Calculated properties

Ga3AlAs4 (space group I-42m) was studied in PBEsol, where its frequency of the lowest Γ-point optical mode (negative values denote imaginary frequencies) equals 77.55 1/cm, its average κ_L at room temperature equals 28.73 W/(m K), its lattice thermal conductivity perpendicular to the c axis at room temperature equals 29.24 W/(m K), its c-axis component of the lattice thermal conductivity tensor at room temperature equals 27.69 W/(m K) and its direction-averaged lattice contribution to the thermal conductivity at room temperature with every element isotopically pure equals 29.12 W/(m K).